Computed values

At the DFT-r2SCAN level, Mg2Zn5O7 (space group R-3m, No. 166) shows a ΔH_f of -1.98 eV atom⁻¹.
According to MACE-MPA-0 (machine-learned potential), TiTaB3 (space group Cmcm) has a ΔH_f of -0.95 eV atom⁻¹.